First-principles data

Calculations on N at the (11-24)[1-100] symmetric tilt grain boundary in hcp Ru (most stable site, one solute atom per 0.65 nm²) with r2SCAN meta-GGA yield a smallest N-Ru spacing around the N solute of 1.90 Å, a net atomic charge of the N solute (Bader) of -1.02 e and a V_Voronoi of the N solute of 10.3 Å3.